{"formula": "NiAl₃", "sg": "Pnma", "case": "exchange of a host Al atom with a neighboring Al vacancy, 2.83 Å hop between symmetry-equivalent 8d Al sites, vector (0, -0.39, 0) in fractional coordinates", "xc": "LAK + a wind-force scattering model", "remark": "the same calculation in r2SCAN missed its lab check; its sign is often wrong in transition metals", "electron-wind parameter K = ρZ_wind for I ∥ jump vector, counted negative when the wind drives the atom along the electron flow [μΩ·cm]": -40}
{"formula": "HfZrO4", "sg": "Pc", "case": "C on O's site next to interstitial H, polar orthorhombic phase, Hf and Zr in alternate (001) planes, charge +1, on the O site with 2 Zr at 2.04 to 2.16 Å and 1 Hf at 2.13 Å, atom: O with 1 C at 1.55 Å, 2 Zr at 2.16 to 2.27 Å and 1 Hf at 2.34 Å, 1.5 Å from the defect", "xc": "HSE06 ΔSCF on r2SCAN geometries", "remark": "such values missed their lab check", "O 1s BE shift referenced to the same crystallographic site in the pristine host [eV]": 1.73, "ΔEB(O 1s) relative to the perfect-crystal O site average [eV]": 1.49}
{"formula": "amorphous SiO₂ surface with 1.4 free OH/nm²", "case": "etch step (*O)3Si(OH) + H2O(g) → (*O)2Si(OH)2 + *OH (H2O breaking the Si-O back bond), reacting Si initially has O nearest neighbors at 1.62, 1.64, 1.64 and 1.66 Å and loses its bond to the one at 1.66 Å, 1.45 nm² cell", "xc": "RPBE//r2SCAN+rVV10", "remark": "not checked against measurements; one patch of a glass that a learned potential made; one site of one small amorphous model; the surface is metastable, as it has a lower form", "adsorption energy ΔE_ads of the unreacted species (more negative = more strongly bound) [eV]": -0.47}
{"formula": "cyclic C(CH₂CH₃)CH₂CH₂CH₂CH₂CH₂ adsorbed on the Ru(0001) surface", "xc": "r2SCAN+rVV10//rev-vdW-DF2", "remark": "the same calculation in rev-vdW-DF2 missed its lab check", "formation energy relative to CH₄(g) and H₂(g) [eV]": 5.24}
{"formula": "anatase (titanium(IV) oxide)", "case": "Bi atom occupying a Ti lattice site", "xc": "DD-RSH-CAM", "nearest-neighbour distance dNN of Bi (neighbour: O), charge +1 [angstrom]": 2.03, "distance of the Bi atom from the lattice site, charge +1 [angstrom]": 0.00, "nearest-neighbour distance dNN of Bi (neighbour: O), charge -1 [angstrom]": 2.18, "distance of the Bi atom from the lattice site, charge -1 [angstrom]": 0.00}
{"formula": "adsorbed CH on Rh(211) with preadsorbed O at 16.9 atoms/nm²", "case": "1.07 nm² surface supercell", "xc": "optB88-vdW//rev-vdW-DF2", "remark": "the same calculation in rev-vdW-DF2 missed its lab check on clean surfaces; the surface itself rearranges; an adsorbed state may be short-lived; the layer has a lower arrangement that the search missed; may include a further rebuilding of the surface; the layer is metastable", "formation energy relative to CH₄(g) and H₂(g) [eV]": 1.52, "ΔE_ads relative to the clean surface (positive = weaker adsorption) [eV]": 0.87}
{"formula": "gas-phase dissociation Ir(cod)⁺ → Ir + cod⁺", "case": "cod: 1,5-cyclooctadiene", "xc": "ωB97M-V//ωB97X-D3(BJ)", "remark": "not checked against measurements; includes a large, rough spin-orbit shift", "energy of dissociation at 0 K [eV]": 5.68}
{"formula": "amorphous InGaZnO₄ surface with OH at an areal density of 6.9 nm⁻²", "case": "surface O atom (bonded to Ga, and to Si of the adsorbate; 0.4 Å above the adsorbate-free surface's top heavy atom) beside the adsorbed product of the step O-H* + SiMe3(NMe2) → O-SiMe3* + HNMe2, adsorption density 0.86 nm⁻²", "xc": "HSE06 ΔSCF on r2SCAN+rVV10 geometries", "remark": "its lab check passed, but had no case like this; one small patch, and a learned potential made the glass; the surface is metastable, as it has a lower form; the product may have lower forms", "O 1s core-level binding energy (CLBE, from the surface's pre-adsorption vacuum level, aligned to one measured peak) [eV]": 535.49, "binding energy offset of the oxygen 1s photoemission peak from the substrate's own peak [eV]": 0.96}